First-principles data

With HSE06, we obtain for monoclinic ordered Mg0.5Zn0.375Cd0.125Se [C2, No. 5] (+3% uniaxial strain along [001]) a lattice constant a of 8.320 Å, a lattice constant b of 11.50 Å, a lattice constant c of 8.570 Å, a density of 4.203 g/cm³, a mean distance to the nearest neighbour of 2.513 Å and a shortest distance from Se to its first shell of neighbours of 2.466 Å.